We ran DFT-r2SCAN on FeRh5 [Cmmm] and found that its average volume per atom is 13.5 Å3/atom.